Computed values

| crystal | symmetry | functional | result |
|---|---|---|---|
| C17H17NO4Zn | C2 | HSE06 | calculated layer band gap 5.27 eV |
| InI2Br | #1 | HSE06 | calculated layer band gap 2.77 eV |
| Ac(NO3)(OH)2 | #4 | r2SCAN+rVV10 | calculated layer band gap 4.32 eV; calculated layer least direct gap 4.33 eV; calculated layer band gap with spin-orbit coupling 4.31 eV |
| thallium(I) sulfide | #157 | HSE06 | calculated layer band gap 2.02 eV |